At the AM05 level, Cs4SnPb3I12 (No. 87) (remark: doubtful: it includes the strain energy of another functional's geometry) shows an excess enthalpy over a mechanical mixture of P4/mbm CsSnI3 and P4/mbm CsPbI3 of 0.602 meV per atom.